Simulation summary

[ωB97M-V/SMD//B3LYP-D4 with no outer waters and a literature proton hydration energy] ionization equilibrium [MoO3(OH)]⁻ ⇌ H⁺ + [MoO4]²⁻ in water (remark: this method missed its lab check; the method's mean absolute error on like measurements is 4.1 log units): acid dissociation constant (pKa) at 25 °C = 9.2, ΔG° of reaction at 25 °C = 52.4 kJ/mol
[r2SCAN-D4//ωB97X-D3(BJ)] the gas-phase ion-pair formation e⁻ + TaF4(NCO) → TaF3(NCO)⁺ + F⁻ + e⁻ (remark: not checked against measurements): thermochemical threshold Eth(0 K) = 9.83 eV
[r2SCAN+rVV10//rev-vdW-DF2] surface reaction CHOH_ads → HCO_ads + H_ads on single-crystal Co(0001) (remark: not checked against measurements): ΔE_rxn (species adsorbed separately) = -0.70 eV
[rev-vdW-DF2] CH3C(O)CC(CH3)O* → CH3CCC(CH3)O* + O* on Al/Rh-terminated RhAl(110) (remark: this method missed its lab check): Ea from the adsorbed reactant = 0.72 eV